Calculated properties

Within ωB97X-D3(BJ), the gas-phase ligand exchange WHBr4 + SiH4 → WH2Br3 + SiH3Br is found to have an entropy of reaction at 298 K and 1 bar of 32.1 J/(mol K) and a reaction zero-point energy change ΔE_ZPE of 0.7 kJ mol⁻¹.

the gas-phase protolysis RuCp2 + PH3 → Ru(PH2)Cp + CpH was studied in ωB97X-D3(BJ), where its entropy of reaction at 298 K and 1 bar equals 59.1 J/(mol K) and its reaction zero-point energy change ΔE_ZPE equals -1.6 kJ mol⁻¹.

the gas-phase ligand exchange TiH2CpCl + SiH4 → TiH3Cp + SiH3Cl was studied in ωB97X-D3(BJ), where its entropy of reaction at 298 K and 1 bar equals 23.1 J/(mol K) and its reaction zero-point energy change ΔE_ZPE equals -3.5 kJ mol⁻¹.

the gas-phase protolysis Hf(N(CH3)2)4 + CH3OH → Hf(N(CH3)2)3(CH3O) + HN(CH3)2 was studied in ωB97X-D3(BJ), where its entropy of reaction at 298 K and 1 bar equals 15.0 J/(mol K) and its reaction zero-point energy change ΔE_ZPE equals 3.7 kJ mol⁻¹.

F + RhH(CO)₄ → HF + Rh(CO)₄ (abstraction, gas phase) was studied in ωB97X-D3(BJ), where its entropy of reaction at 298 K and 1 bar equals 21.0 J/(mol K) and its reaction zero-point energy change ΔE_ZPE equals 0.3 kJ mol⁻¹.

the gas-phase ligand exchange SiHBr3 + SiH4 → SiH2Br2 + SiH3Br was studied in ωB97X-D3(BJ), where its entropy of reaction at 298 K and 1 bar equals 20.0 J/(mol K) and its reaction zero-point energy change ΔE_ZPE equals 4.0 kJ mol⁻¹.

the gas-phase abstraction pathway from AlH(CH₃)₂ + CF₃ to AlH(CH₂)(CH₃) + CHF₃ was studied in ωB97X-D3(BJ), where its entropy of reaction at 298 K and 1 bar equals -8.1 J/(mol K) and its reaction zero-point energy change ΔE_ZPE equals 2.6 kJ mol⁻¹.

Within ωB97X-D3(BJ), the gas-phase protolysis Nb(CH3O)2Cl3 + CH3OH → Nb(CH3O)3Cl2 + HCl is found to have an entropy of reaction at 298 K and 1 bar of -14.3 J/(mol K) and a reaction zero-point energy change ΔE_ZPE of -10.4 kJ mol⁻¹.

gas-phase CH₃OH activation by Pt(CH₃)₂(CO) through oxidative addition to yield PtH(CH₃O)(CH₃)₂(CO) was studied in ωB97X-D3(BJ) (remark: a species has a lower, rearranged form; the path may end in a higher isomer of the product), where its entropy of reaction at 298 K and 1 bar equals -174.0 J/(mol K) and its reaction zero-point energy change ΔE_ZPE equals 2.9 kJ mol⁻¹.

Within ωB97X-D3(BJ), the gas-phase protolysis HfI4 + PH3 → Hf(PH2)I3 + HI is found to have an entropy of reaction at 298 K and 1 bar of 28.9 J/(mol K) and a reaction zero-point energy change ΔE_ZPE of -8.4 kJ mol⁻¹.

the formation of MoOBr₄ and N₂ from MoBr₄ and N₂O by gas-phase O-atom transfer was studied in ωB97X-D3(BJ), where its entropy of reaction at 298 K and 1 bar equals -10.7 J/(mol K) and its reaction zero-point energy change ΔE_ZPE equals -5.8 kJ mol⁻¹.

the gas-phase ligand exchange SiH2I2 + Al(C2H5)3 → SiH2ICH2CH3 + Al(C2H5)2I was studied in ωB97X-D3(BJ), where its entropy of reaction at 298 K and 1 bar equals 6.0 J/(mol K) and its reaction zero-point energy change ΔE_ZPE equals 5.0 kJ mol⁻¹.

Within ωB97X-D3(BJ), the addition reaction RuOF₄ + HBr → Ru(OH)BrF₄ in the gas phase (remark: spin-contaminated) is found to have an entropy of reaction at 298 K and 1 bar of -115.3 J/(mol K) and a reaction zero-point energy change ΔE_ZPE of 12.1 kJ mol⁻¹.

the gas-phase protolysis Nb((CH3)3CN)(N(CH3)2)3 + H2O2 → Nb((CH3)3CN)(N(CH3)2)2(OOH) + HN(CH3)2 was studied in ωB97X-D3(BJ), where its entropy of reaction at 298 K and 1 bar equals 9.6 J/(mol K) and its reaction zero-point energy change ΔE_ZPE equals 5.6 kJ mol⁻¹.

the gas-phase oxygen transfer CuI + N2O → CuOI + N2 was studied in ωB97X-D3(BJ), where its entropy of reaction at 298 K and 1 bar equals 14.8 J/(mol K) and its reaction zero-point energy change ΔE_ZPE equals -10.0 kJ mol⁻¹.

the gas-phase protolysis Ti(CH3)Cl3 + HN(CH3)2 → Ti(N(CH3)2)Cl3 + CH4 was studied in ωB97X-D3(BJ), where its entropy of reaction at 298 K and 1 bar equals -25.4 J/(mol K) and its reaction zero-point energy change ΔE_ZPE equals -1.4 kJ mol⁻¹.

Within ωB97X-D3(BJ), the ligand-exchange pathway from MoO₂Br₂ + SiCl(CH₃)₃ to MoO₂BrCl + SiBr(CH₃)₃ in the gas phase is found to have an entropy of reaction at 298 K and 1 bar of 6.6 J/(mol K) and a reaction zero-point energy change ΔE_ZPE of 0.2 kJ mol⁻¹.

the oxidative insertion of Ru(dmbd)(CO)₂ into HF affording RuH(dmbd)F(CO)₂ in the gas phase (dmbd: 2,3-dimethylbutadiene) was studied in ωB97X-D3(BJ), where its entropy of reaction at 298 K and 1 bar equals -146.0 J/(mol K) and its reaction zero-point energy change ΔE_ZPE equals 5.8 kJ mol⁻¹.

Within ωB97X-D3(BJ), the ligand-exchange pathway from MoO₂Br₂ + In(CH₃)₃ to MoO₂(CH₃)Br + In(CH₃)₂Br in the gas phase is found to have an entropy of reaction at 298 K and 1 bar of -0.5 J/(mol K) and a reaction zero-point energy change ΔE_ZPE of 2.5 kJ mol⁻¹.

the gas-phase addition MoO2Cl2 + HCOOH → MoO(HCOO)(OH)Cl2 was studied in ωB97X-D3(BJ), where its entropy of reaction at 298 K and 1 bar equals -175.6 J/(mol K) and its reaction zero-point energy change ΔE_ZPE equals 2.5 kJ mol⁻¹.

Within ωB97X-D3(BJ), the gas-phase ligand exchange TiCpCl3 + SiH3N(CH3)2 → Ti(N(CH3)2)CpCl2 + SiH3Cl is found to have an entropy of reaction at 298 K and 1 bar of -40.5 J/(mol K) and a reaction zero-point energy change ΔE_ZPE of 0.9 kJ mol⁻¹.

Within ωB97X-D3(BJ), the gas-phase ligand exchange Co(acac)2 + SiH(CH3)3 → CoH(acac) + Si(CH3)3(OC(CH3)(CHC(CH3)(O))) (acac: acetylacetonate) is found to have an entropy of reaction at 298 K and 1 bar of 41.8 J/(mol K) and a reaction zero-point energy change ΔE_ZPE of -6.1 kJ mol⁻¹.

Within ωB97X-D3(BJ), the gas-phase abstraction Ru(cymene)(chd) + CH3 → Ru(cyclo[CH2CHCHCHCHCH])(cymene) + CH4 (chd: 1,3-cyclohexadiene, cymene: p-cymene) is found to have an entropy of reaction at 298 K and 1 bar of 6.9 J/(mol K) and a reaction zero-point energy change ΔE_ZPE of 3.2 kJ mol⁻¹.

Within ωB97X-D3(BJ), the gas-phase reaction SiCl3(CH2CH2CH3) + Si(OCH3)(OSiH3)3 → SiCl2(OCH3)(CH2CH2CH3) + SiCl(OSiH3)3 (second reactant: a molecular model of a methoxy group; surface modeled: silica) is found to have an entropy of reaction at 298 K and 1 bar of -6.7 J/(mol K).